Computed values

CdF₂ (111), ligand transfer F* + BCl3 → Cl* + BFCl2, which hands Cl to a top Cd atom (originally bonded to 7 F), 1.50 nm² surface cell | rev-vdW-DF2//r²SCAN+rVV10 (remark: not checked against measurements) | energy of the most strongly bound state found relative to the separated reactants -2.58 eV | ΔE_reaction, most strongly bound state found to noninteracting products 1.29 eV
HfF₄ (100), ligand transfer F* + SiCl2(CH3)2 → Cl* + SiFCl(CH3)2, which hands Cl to a top Hf atom (originally bonded to 6 F), 1.52 nm² surface cell | rev-vdW-DF2//r²SCAN+rVV10 (remark: not checked against measurements) | energy of the most strongly bound state found relative to the separated reactants -1.06 eV | ΔE_reaction, most strongly bound state found to noninteracting products 0.89 eV